Computed values

tetragonal Ir₃PtZr₂Si₄ in P-4m2 / HISS+SOC / DOS within ~0.2 eV of EF 0.248 states/eV per atom
tetragonal Al₅Sc₄Mg in P4/mmm / r²SCAN+D3(BJ) / atomic volume 18.8 A^3/atom